First-principles data

CaZrO3 in R-3c was studied in TM, where its average electron effective mass equals 0.68 m₀.

Within PET-MAD-S 1.6 (machine-learned potential), BeHg4S3Te2 in R3m is found to have a polycrystalline shear modulus in the Voigt-Reuss-Hill approximation of 15.86 GPa, a Hill Young's modulus EH of 43.03 GPa, an elastic stiffness c11 of 69.42 GPa, an elastic stiffness c12 of 39.03 GPa, an elastic stiffness c13 of 35.72 GPa and an elastic stiffness c33 of 92.33 GPa.

tetragonal Hg3BeS4 in I-42m, No. 121 (-0.5% isotropic strain within the (001) plane) was studied in PET-OMAD-S (machine-learned potential), where its strain energy Es equals 0.224 meV/atom and its average in-plane stress (tensile positive) equals -0.333 GPa.

monoclinic Cd4LaCa3Si4 in C2/m, No. 12 was studied in MACE-MPA-0 (machine-learned potential) (remark: doubtful: it relaxed to a cell whose proportions differ from the given one's by over 8%), where its polycrystalline shear modulus in the Voigt-Reuss-Hill approximation equals 32.45 GPa, its Hill Young's modulus EH equals 80.58 GPa, its largest normal-mode wavenumber at the simulation cell's Brillouin-zone center equals 264.9 cm⁻¹, its LaCdSi–CaCdSi mixing energy (P63/mmc endmembers as reference) equals -10.44 meV/atom, its Poisson's ratio from the Hill-averaged bulk and shear moduli equals 0.242 and its polycrystalline longitudinal sound velocity equals 4.428 km s⁻¹.

Within PBEsol+DMFT, CrRh in P4/mmm is found to have a calculated E_gap of 0.0 eV.

Within DFT-PBEsol, monoclinic Sr2P2O7 in C2/m, No. 12 (sheared by +1.12% between the [001] and [010] axes) is found to have a static εr of 8. Measurements on unstrained Sr2P2O7 (α, Pnma) find a static permittivity of 7.1 (ceramic, at microwave frequency).

WCu in Pmmn was studied in DFT-HSE06 (remark: doubtful: it includes the strain energy of another functional's geometry), where its ΔEf equals 0.4 eV/atom.

TaNb3P2N2 in Cm was studied in r²SCAN+rVV10, where its ΔEf equals -1.0 eV/atom.